Computed values

DFT (LDA) run on TaAl12, (001) thin film, with a thickness of about 8 Å (remark: doubtful) finished: DOS near EF (about ±0.2 eV) = 0.403 states/eV per atom
revPBE run on YAuPb in No. 216, (110)-oriented surface, 11.9 Å slab finished: DOS near EF (about ±0.2 eV) = 0.443 states/eV per atom
DFT-PBEsol run on PtPd3Ni2Si3 in No. 38, (010)-oriented surface, 15.9 Å slab finished: DOS near EF (about ±0.2 eV) = 0.290 states/eV per atom
DFT-PBEsol run on L12 TaCo3 in No. 221, (111)-oriented surface, 4.1 Å slab finished: DOS near EF (about ±0.2 eV) = 1.852 states/eV per atom